DFT-PBEsol run on ordered K2.5Rb1.5ThSe4 [P1, no. 1] finished: alloy formation enthalpy from the C2/m parent compounds K4ThSe4 and Rb4ThSe4 = 3.246 meV per atom
DFT (r2SCAN) run on ordered Rb2.5K1.5ThSe4 [P1, no. 1] finished: alloy formation enthalpy from the C2/m parent compounds K4ThSe4 and Rb4ThSe4 = 2.338 meV per atom